DFT results

[PET-OMAD-S (machine-learned potential)] tetragonal ordered Hf0.8Zr0.2C (No. 139), Hf_i^{0} defect, 50-atom cell, from the pure elements: defect formation enthalpy ΔH_f = 9.37 eV
[r²SCAN+D4] rhombohedral Sr2TeBr2 (No. 166), Te_Br^{0} defect, 35-atom cell, from the pure elements: defect formation enthalpy ΔH_f = 3.11 eV